B3LYP-D4/C-PCM run on second transition state in the aqueous cleavage of the Si-Si bond of SiH3-SiH3 (a cluster model of silicon) by water, 6 further explicit waters, in pure water, associative path; at this point: Si-Si breaks finished: length of the Si–Si bond to the leaving group = 3.042 angstrom, abs(ν_imag) = 50 cm⁻¹
harmonic transition-state theory on r²SCAN+rVV10//rev-vdW-DF2 run on reaction Mo(N(CH3)2)4* → Mo(N(CH3)2)3* + N(CH3)2* on Mo(321) precovered with 10.8 O per nm², lateral cell area: 1.67 nm² (remark: the same calculation in rev-vdW-DF2 missed its lab check on clean surfaces' barriers; the layer rearranges into a higher form than its reference, and a lower one may exist; the barrier may be far too high, as the path may not begin at the reactant's lowest pose; may be too fast, as any rise to the separated fragments isn't counted) finished: log10 of the forward rate constant in s⁻¹ at 200 °C = 6.4, log10 of the forward rate constant in s⁻¹ at 300 °C = 7.5, log10 of the forward rate constant in s⁻¹ at 400 °C = 8.3